DFT results

Mn3MoO6 [R3] by r2SCAN+U (remark: the magnetic order is undecided) -> maximum local magnetic moment 4.14 μB, spontaneous magnetization 0.51 T, energy by which FM order is favored over the best competing order -19 meV per magnetic atom
Mg2MnRh5B2 [P4/mbm] by DFT-r2SCAN -> maximum local magnetic moment 3.84 μB, spontaneous magnetization 0.00 T, modulus of the electron spin polarization P(EF) 0.0 %, energy by which FM order is favored over the best competing order -80 meV per magnetic atom
CeRuC2 [Amm2] by DFT-r2SCAN -> maximum local magnetic moment 0.44 μB, spontaneous magnetization 0.00 T, modulus of the electron spin polarization P(EF) 0.0 %, energy by which FM order is favored over the best competing order -11.1 meV per magnetic atom
Lu4YB2N2 [P-3m1] by DFT-r2SCAN (remark: the magnetic order is undecided) -> maximum local magnetic moment 0.38 μB, spontaneous magnetization 0.10 T, modulus of the electron spin polarization P(EF) 46 %, energy by which FM order is favored over the best competing order 1 meV per magnetic atom
VCo2B [Pnma] by DFT-r2SCAN -> maximum local magnetic moment 0.76 μB, spontaneous magnetization 0.00 T, modulus of the electron spin polarization P(EF) 0.0 %, energy by which FM order is favored over the best competing order -4.7 meV per magnetic atom